Simulation summary

| Crystal | Symmetry | Theory | Theoretical band gap [eV] |
|---|---|---|---|
| ZrMoN2 | R-3m | PW91 | 0.00 |